We ran vdW-DF2 on HBr adsorbed on the clean Cu(111) surface (coverage 1.14 per nm², reacted: split into Br (on Cu) and H (on Cu), 1 Br-H bond opened) (remark: the same calculation in r2SCAN+rVV10 missed its lab check; other products may be lower) and found that its ΔE_ads, reactive, from the gas phase (exothermic < 0) is -1.13 eV.
When a trimethylgallium molecule adsorbed on the bare (111) surface of Cu2O (coverage 0.81 per nm², reacted: split into GaC2H6 (on O) and CH3O (with O from the surface, unbound), 1 Ga-C bond opened) is calculated with RPBE-D3//r2SCAN+rVV10 (remark: not checked against measurements; other products may be lower), the ΔE_ads, reactive, from the gas phase (exothermic < 0) is -2.62 eV.